Computed values

crystal; symmetry; system; theory; remark; result
Ga interstitial in a-Ni55W45; -; initially placed in the largest voids and relaxed, averaged over sites; r²SCAN; "not checked against measurements; a learned potential made the glass; other atoms move most in some hops"; solution energy at the transition state of the lowest-barrier hop (bulk Ga reference) 1.87 eV
wurtzite aluminium nitride; P63mc; Na on the Al site (Na_Al), charge +1, spin 3/2, about C3v symmetry, nucleus: Al with 4 N at 1.87 to 1.88 Å, 1.88 Å from the atom with the most spin, mean of 6 alike; DD-PBE0 on HSE06 geometries; -; "quadrupole coupling constant C_Q(²⁷Al) 3.71 MHz; spin density integrated over the atom's Voronoi cell -0.003 electrons"
otherwise clean Ge(001)-2×1 with in-plane strain ε∥ = +1.5%; -; "reaction SiH3* → SiH2* + H* (decomposition of an adsorbed fragment; the group's H moves to a surface Ge atom that is three or more bonds from its site, and its Si atom bonds to a surface Ge atom that is two bonds from its site) at the two atoms of one dimer (Ge-SiH3 and Ge-H), slab model with a 2.64 nm² lateral cell"; RPBE//r²SCAN+rVV10; "r2SCAN+rVV10 missed its lab check on barriers; a lower path may exist; other bonds change too; the products lie above the transition state; the saddle covers only part of the step"; forward reaction barrier, E_a,fwd 1.44 eV
transition state of the gas-phase ligand exchange MoO2I2 + Al(N(CH3)2)3 → MoO2(N(CH3)2)I + Al(N(CH3)2)2I; -; singlet PES, step 2/2; ωB97X-D3(BJ); -; "d(Al–I) for the bond formed by the reaction 2.61 angstrom; bond order (Mayer) of the Al–I bond formed on going from reactants to products 0.62"
single Hf atom on free-standing monolayer 1H-MoSe2 with a V_MoSe6 vacancy complex (one Mo and its six Se neighbours missing); -; -; r²SCAN+rVV10; "not checked against measurements; the empty opening is metastable; a trap on the path costs more to leave; leaving the opening costs more"; barrier to cross the sheet from its landing position 0.15 eV
sinoite (disilicon dinitride oxide); -; C on the N site adjacent to C on the N site (C_N–C_N), most stable geometry for each charge state; r²SCAN; "the supercell may bias an open shell's anisotropy; not checked against measurements"; "sensitivity of the defect formation energy to biaxial tensile strain in the (001) plane, charge state -1, electron chemical potential at the VBM -139 meV/%; formation energy change per unit tensile strain under [100] uniaxial stress, q = -1, E_F at the valence band maximum -56 meV/%"
gaseous ZrCl4(PH3); -; name: tetrachloro(phosphine)zirconium; CCSD(T)//ωB97X-D3(BJ); not checked against measurements; "VIE 10.61 eV; adiabatic ionisation energy 9.78 eV; vertical electron affinity EA_v 0.98 eV; electron affinity E(optimized neutral) − E(optimized anion) 1.47 eV; anion vertical electron detachment energy (VEDE) 1.88 eV"
amorphous In-Ga-Zn oxide (In:Ga:Zn = 1:2:1); -; "Ga atom (bonded to 4 O; 2.53 Å from the defect) at interstitial H (charge -1; as H on metal; nearest metals In at 1.7 Å, Ga at 2.5 Å, Ga at 3.1 Å, Ga at 3.1 Å and In at 3.2 Å)"; HSE06 on r²SCAN geometries; "such values missed their lab check; a learned potential made the glass; usually not the lowest form at this charge"; ⁷¹Ga C_Q -19.5 MHz
baddeleyite-type hafnium dioxide; -; S on the O site adjacent to C on the O site (S_O–C_O), charge -1, spin 1/2, on the O site with 4 Hf at a mean 2.20 Å and the O site with 3 Hf at a mean 2.08 Å, about C1 symmetry, nucleus: S with 4 Hf at 2.37 to 3.02 Å, 1 C at 2.39 Å and 1 O at 2.70 Å, part of the defect, 2.39 Å from the atom with the most spin; r²SCAN on HSE06 geometries; this charge is never the stable one; spin density integrated over the atom's Voronoi cell 0.208 electrons
a-SiO2 with 4.1 OH/nm²; -; etch step (*O)3Si(OH) + HF(g) + H2O(g) → (*O)2SiF(OH) + *OH + H2O(g) (HF breaking the Si-O back bond, with H2O as the proton's relay), Si site, starting Si-O bonds (Å): 1.60, 1.63, 1.64, 1.64, cell 1.45 nm²; ωB97M-V//r²SCAN+rVV10 with a CCSD(T) cluster correction; "not checked against measurements; a better way to the gas may need less; one patch of a glass that a learned potential made; one site of one small amorphous model; the surface is metastable, as it has a lower form"; desorption energy of the volatile product 0.68 eV
tetragonal strontium titanium oxide; -; Tc on the Ti site (Tc_Ti), μ_tot(q = +3) = 0 μB, μ_tot(q = +2) = 1 μB; HSE06 + one-dimensional multiphonon theory; "the carrier changes its orbital on the way; depends on the cell's size; may include a distortion of the host itself; from an extrapolated curve; other routes probably dominate; such values missed their lab check badly, and real capture can be far faster"; "direct multiphonon-emission cross section for conduction-band electron capture at 300 K, q = +3 1.6e-19 cm²; direct multiphonon-emission cross section for conduction-band electron capture at 150 K, q = +3 7.9e-20 cm²; direct multiphonon-emission cross section for conduction-band electron capture at 450 K, q = +3 4.7e-19 cm²; electron capture coefficient C_n at 300 K by direct multiphonon capture, initial charge state +3 1.8e-12 cm³/s; E_a of the electron capture cross section around 300 K, defect initially in charge state +3 0.05 eV"
reaction Mo((CH3)3CN)2(N(CH3)2)2* → Mo((CH3)3CN)(N(CH3)2)2* + (CH3)3CN* on Mo(110) precovered with 24.0 B per nm²; -; slab area 1.75 × 10⁻¹⁴ cm² per cell; harmonic transition-state theory on RPBE//rev-vdW-DF2; "the saddle has no imaginary mode on a rigid slab; the surface itself rearranges; the search may have missed a lower arrangement of the layer; DFT didn't follow the whole path; may be too fast, as any rise to the separated fragments isn't counted"; "decadic logarithm of the forward rate coefficient in s⁻¹ at 200 °C 4.4; decadic logarithm of the forward rate coefficient in s⁻¹ at 300 °C 6.0; decadic logarithm of the forward rate coefficient in s⁻¹ at 400 °C 7.2; log10 of the reactive sticking probability at 300 °C -15.7"